Simulation summary

the gas-phase protolysis RuF5 + CH3OH → Ru(CH3O)F4 + HF was studied in ωB97X-D3(BJ), where its length of the first reactant's ruthenium–fluorine bond undergoing reaction equals 1.83 angstrom, its Mayer bond index for the Ru-F bond that reacts in the first reactant equals 0.89, its net charge on the Ru atom in reactant 1 by Hirshfeld partitioning equals 1.02 e, its second reactant's reacting H–O bond length equals 0.96 angstrom and its MBO of the reacting H–O bond in reactant 2 equals 0.98. Within PBEsol on HSE06 geometries, a Zr-for-Hf substitution adjacent to a Mg-for-Hf substitution in baddeleyite-type hafnia (charge -1, spin 1/2, about C1 symmetry, nucleus: Hf with 7 O at 2.03 to 2.21 Å, 2.16 Å from the atom with the most spin) (remark: this charge is never the stable one; the isotropic part lacks core polarization) is found to have an A_iso(¹⁷⁷Hf) of -15.2 MHz and a ¹⁷⁷Hf anisotropic hyperfine parameter b (A∥ = a + 2b) of -0.52 MHz. The etch step (*N)2(*NH)SiCl + Cl2(g) → (*N)(*NH)SiCl2 + *NCl (Cl2 breaking the Si-N back bond (to *N)) on β-Si3N4(0001) facet functionalized with Cl at 6.0/nm² and NH at 6.0/nm² (1.50 nm² surface cell) was studied in HSE06-D3(BJ)//r2SCAN+rVV10 (remark: not checked against measurements), where its adsorption energy of the reactant in the initial state, negative when bound equals -0.20 eV and its energy change from the separated reactants to the product equals 2.80 eV. The band of the rock of CH3 bonded to N (mixed with the antisymmetric N-C stretch of CH3 bonded to N; the 3rd highest in wavenumber of 3 such; one mode per cell) at the reacting site after the step O-SiMe3* + Sn(NMe2)4 → O-Sn(NMe2)3* + SiMe3(NMe2) (earlier: SiMe3(NMe2) binds at O-H and loses NMe2 as HNMe2) on (101) surface of α-cristobalite SiO2 with 4.9 Q³ silanols/nm² (cell area 1.6 nm²) was studied in r2SCAN+rVV10 (remark: the product may have lower forms), where its contribution of the assigned motion to the band equals 49 %. Within HSE06 hybrid DFT, an O vacancy near the interface of Al2SiO5 on GaN(0001) (2.6 Å into the amorphous Al2SiO5 from interface 1, the Ga face, (0001), of GaN against Al2SiO5, at a site bonded to 2 Si) (remark: one site in one model) is found to have a net spin magnetic moment in charge state +2 of 0.00 μB and a nearest Si–Si spacing across the vacancy for q = +2 of 3.98 angstrom. An ordered monolayer of the phosphonic acid C11H25O4P (R-PO(OH)2 → RPO3H* + ½ H2, R = 11-hydroxyundecyl) on pristine (111) facet of Ag was studied in BEEF-vdW on rev-vdW-DF2 geometries (remark: not checked against measurements; a small difference, which magnifies errors), where its differential reaction energy per molecule from 3.47 to 3.97 molecules/nm² (negative = favorable) equals -1.5 eV and its differential reaction energy per molecule from 3.97 to 4.63 molecules/nm² (negative = favorable) equals -0.4 eV. A Ti-for-Hf substitution adjacent to a F-for-O substitution in zircon-type hafnium silicate (charge state +1) was studied in r2SCAN meta-GGA, where its O Bader charge (mean of 2 atoms, 1.9 Å from defect centre) equals -1.46 e, its O Bader charge (mean of 2 atoms, 2.1 Å from defect centre) equals -1.44 e, its q_Bader(Si) for one atom 2.2 Å from the defect center equals 3.19 e, its q_Bader(Hf) for one atom 2.9 Å from the defect center equals 2.74 e, its q_Bader(O) for one atom 3.0 Å from the defect center equals -1.41 e and its O Bader charge (mean of 2 atoms, 3.2 Å from defect centre) equals -1.42 e. an anatase TiO2 supercell of 16 formula units containing 4 P substituted for Ti and 1 Ti vacancy (stress-free P1 structure, lowest-energy arrangement identified, parent anatase axes, a ≤ b) was studied in DFT (PBEsol) (remark: the same calculation in r2SCAN+rVV10 missed its lab check), where its soft-mode frequency along the a axis equals 89 cm^-1, its ω_soft (E ∥ b) equals 124 cm^-1, its soft-mode frequency ω_s in the c direction equals 388 cm^-1, its soft-mode dielectric strength normalised to the sum over all polar phonons (E ∥ a) equals 0.13, its ratio of the soft-mode dielectric strength to the ionic permittivity along b equals 0.06 and its soft-mode share of the c-axis lattice permittivity equals 0.07. Within rev-vdW-DF2, the reaction CN* → C* + N* on Al-terminated D023-ZrAl3(110) (remark: this method missed its lab check) is found to have an activation energy from the adsorbed reactant of 1.18 eV. Within LAK on r2SCAN geometries, an O atom (bonded to 2 In and 1 Ga; 3.33 Å from the defect) at an O vacancy holding one H (charge -1; as H on metal; the missing O was bonded to 1 In, 1 Ga and 1 Zn; nearest metals Ga at 1.5 Å, In at 1.8 Å, Zn at 2.1 Å, In at 3.6 Å and In at 3.6 Å) in amorphous In-Ga-Zn oxide (In:Ga:Zn = 2:1:1) (remark: such values missed their lab check; a learned potential made the glass; it may ionize in a larger cell; metals trap two of the electrons, and in HSE06 such forms are almost never as stable as charge +1) is found to have a NQCC C_Q for ¹⁷O of 3.95 MHz. Within r2SCAN meta-GGA, an H atom (neighbours Ga at 1.58 Å (which has 3 O); nearest O at 2.79 and 2.84 Å) at an O vacancy holding one H (charge 0; as H on metal; the missing O was bonded to 3 Ga; nearest metals Ga at 2.2 Å, Ga at 2.3 Å, Ga at 2.4 Å, Ga at 2.7 Å and Zn at 3.0 Å) in Ga-Zn-O in the amorphous phase (Ga:Zn at. ratio 2:1) (remark: not checked against measurements; a learned potential made the glass; this form is never the stable one in HSE06) is found to have a ¹H isotropic hyperfine parameter a of 35.9 MHz, a ¹H HFCC (smallest-magnitude principal component) of 32.6 MHz, a ¹H A-tensor principal value (middle by absolute value) of 34.4 MHz and a ¹H HFCC (largest-magnitude principal component) of 40.6 MHz. Within rev-vdW-DF2, an adlayer of atomic Ir on Ir(100) (1.19 nm² cell) (remark: lies above a mixture of thinner and denser layers in rev-vdW-DF2) is found to have a work function for an areal density of 2.5 adsorbates per nm² of 5.41 eV, a mean net charge per adsorbate from Bader analysis, coverage 2.5 per nm² of -0.09 e, a work function for an areal density of 5.0 adsorbates per nm² of 5.46 eV, a mean net charge per adsorbate from Bader analysis, coverage 5.0 per nm² of -0.08 e, a work function for an areal density of 7.6 adsorbates per nm² of 5.48 eV and a mean net charge per adsorbate from Bader analysis, coverage 7.6 per nm² of -0.08 e. Within HSE06+D3(BJ)//r2SCAN+rVV10, Al_6 cluster on 1L-MoSe2 (lowest total energy among the structures sampled, no cluster-surface reaction) (remark: the same calculation in r2SCAN+rVV10 missed its lab check) is found to have an average adatom–adatom binding energy per atom of the cluster, isolated-adatom reference (positive = attractive) of 0.75 eV, an E_b = (E_slab + n E_atom − E_cluster/slab)/n of 2.41 eV and an energy cost of dividing into two surface-bound clusters with 4 and 2 atoms of 2.34 eV. Within r2SCAN meta-GGA, an In atom (bonded to 6 O; to 5 O without the defect; 3.07 Å from the defect) at an O vacancy holding one H (charge +1; as H on metal; the missing O was bonded to 4 In; nearest metals In at 2.1 Å, In at 2.3 Å, In at 2.3 Å, In at 2.5 Å and In at 3.1 Å) in In-Ga-Zn oxide (amorphous, 3:1:1 metal atomic ratio) (remark: such values missed their lab check, which had only other elements; a learned potential made the glass) is found to have a nuclear quadrupole interaction constant C_Q(¹¹⁵In) of 213 MHz and an EFG tensor asymmetry of 0.76. Within RPBE//rev-vdW-DF2, the surface reaction Si2Cl6(ads) → 2 SiCl3(ads) on Co/Si-terminated CoSi(100) with 3.4 CO per nm² coadsorbed (surface cell area 1.17 nm²) (remark: only an estimate, as no saddle converged) is found to have a ΔE_TS relative to the clean surface (gas-phase reference for both) of 1.62 eV. A substitutional N dopant adjacent to a substitutional Mg dopant in diamond (carbon) (-1 charge state, C_3v configuration) was studied in r2SCAN meta-GGA, where its average N–C bond length over 3 bonds to the defect N equals 1.482 angstrom and its total spin magnetic moment equals 0 μB. the aqueous cleavage of the Ge-O bond of Ge(OGeH3)2(OH)-OGeH3 (a cluster model of GeO2) by water (3 further explicit waters, in pure water, associative path) was studied in ωB97M-V/SMD//B3LYP-D4 (remark: this method missed its lab check), where its reactant complex (RC) electronic energy relative to infinitely separated reactants equals -47.4 kJ mol⁻¹, its electronic energy of the first transition state (Ge–O bond formation with 2 hydrogen transfers) with respect to the isolated reactants equals 10.8 kJ mol⁻¹, its electronic energy change from the separated reactants to the first intermediate (adduct) equals -26.1 kJ mol⁻¹, its electronic energy change on forming the second intermediate (an adduct) from the isolated reactants equals -26.1 kJ mol⁻¹, its electronic energy of the germanium–oxygen bond cleavage transition state (TS2) referenced to the infinitely separated reactants equals -22.0 kJ mol⁻¹ and its electronic energy ΔE of the product complex referenced to the free reactants equals -36.0 kJ mol⁻¹. a single interstitial Ir atom in a-Zn2SiO4 (averaged over cells with only the lowest-energy site of each counted) was studied in PBEsol on r2SCAN geometries (remark: not checked against measurements; a learned potential made the glass), where its charge-state transition level (3+/2+) referenced to the VBM equals 0.66 eV, its charge-state transition level (2+/+) referenced to the VBM equals 1.07 eV and its charge-state transition level (+/−) referenced to the VBM equals 2.23 eV. Within r2SCAN meta-GGA, Be on Al's site next to Y on Al's site in wurtzite AlN (P63mc) (charge -1) is found to have a q_Bader(N) for one atom 1.3 Å from the defect center of -2.27 e, a q_Bader(N) for one atom 1.9 Å from the defect center of -2.37 e, an Al Bader charge (mean of 2 atoms, 2.7 Å from defect centre) of 2.39 e, a q_Bader(Al) for one atom 2.8 Å from the defect center of 2.39 e, a N Bader charge (mean of 2 atoms, 2.8 Å from defect centre) of -2.28 e and a N Bader charge (mean of 2 atoms, 2.9 Å from defect centre) of -2.40 e. Within LAK on r2SCAN geometries, an In atom (bonded to 6 O; 3.00 Å from the defect) at interstitial H (charge +1; as a hydroxyl; nearest metals Ga at 2.5 Å, Ga at 2.5 Å, Zn at 2.9 Å, In at 3.0 Å and In at 3.9 Å) in In-Ga-Zn oxide (amorphous, 1:2:1 metal atomic ratio) (remark: such values missed their lab check, which had only other elements; a learned potential made the glass) is found to have a nuclear quadrupole interaction constant C_Q(¹¹⁵In) of 215 MHz. Within PBEsol + Kubo-Greenwood, Nb randomly substituted for Mo in molybdenum (#229) (defect-to-lattice-site ratio 12.0:100, frozen ions, orientationally averaged) is found to have an electrical resistivity in the T → 0 limit of 3.0 μΩ·cm and a residual electrical resistivity normalized by defect concentration of 0.25 μΩ cm per % of sites. Within HSE06 hybrid DFT, an In vacancy defect adjacent to a Se-for-P substitution in indium phosphide (most favourable atomic arrangement for each defect charge) is found to have a diagonal component of the isotropic elastic dipole tensor, P_11 = P_22 = P_33 (charge state -2, E_F at VBM, positive for lattice expansion) of -6.3 eV. A Be-for-B substitution adjacent to a Be-for-B substitution in hexagonal boron nitride (at the measured lattice, charge +1, spin 3/2, about C1 symmetry, nucleus: N with 2 B at 1.46 Å and 1 Be at 1.67 Å, 2.55 Å from the atom with the most spin) was studied in HSE06 hybrid DFT, where its spin-up minus spin-down p occupation in the atom's PAW sphere equals 0.432 electrons. A Ga-for-Ti substitution adjacent to an Al-for-Ti substitution in rutile titanium dioxide (charge -1, spin 1/2, about C1 symmetry, nucleus: Ti with 6 O at 1.82 to 2.19 Å, 2.19 Å from the atom with the most spin) was studied in r2SCAN on HSE06 geometries (remark: this charge is never the stable one), where its C_Q(⁴⁷Ti) equals -13.8 MHz and its site spin magnetisation (Voronoi-cell integration) equals -0.019 electrons.